{"compound": "Pd₄MnMgLi₂", "space_group": "R3̄m, No. 166", "method": "RPBE", "density of states within about 0.4 eV of the Fermi level [states/eV per atom]": 0.260, "spin polarisation near the Fermi level [%]": -5.74, "largest spin moment on one atom [μB]": 3.786}
{"compound": "Al₈NiCuMo₂", "space_group": "P4/mmm, No. 123", "system": "neutral Cu_Mo (next to 8 Al and 2 Cu), 24-atom cell", "method": "AM05", "density of states within about 0.4 eV of the Fermi level [states/eV per atom]": 0.351}
{"compound": "Ti₈C₅", "space_group": "R3̄m, No. 166", "system": "neutral Nᵢ, 26-atom cell", "method": "r2SCAN", "remark": "doubtful: the average over energy may be far from the value at the Fermi level itself, and can even change the other way", "density of states within about 0.4 eV of the Fermi level [states/eV per atom]": 0.433}
{"compound": "GaAlNAs", "space_group": "P3m1, No. 156", "system": "Ge_Al (4-fold site), 25% Ge", "method": "PBEsol", "density of states within about 0.4 eV of the Fermi level [states/eV per atom]": 0.217}